Computed values

Sr2NiPaO6 [C2/m, No. 12]
functional: r2SCAN+U
hole mass (at 11° from the normal to the bc plane): 0.49 m_e
hole mass (along b): 2.5 m_e
hole mass (at 11° from c): 2.9 m_e

Sr2CmOsO6 [P2_1/c, No. 14]
functional: r2SCAN shifted to the HSE06 gap
refractive index at long wavelengths: 2.25
electronic permittivity: 5.05
refractive index at 589 nm: 2.42
birefringence at long wavelengths: 0.009
birefringence at 589 nm: 0.021
onset of direct absorption at 1 per μm: 2.59 eV

NbFeNiRu [Pmmm, No. 47]
functional: r2SCAN meta-GGA
resistivity times mean free path along worst axis: 12.6 ×10⁻¹⁶ Ω m²
spin polarisation of current: -40 %

SrPd4Ga2Al [R-3m]
functional: r2SCAN meta-GGA
states at the Fermi level: 0.46 per eV per atom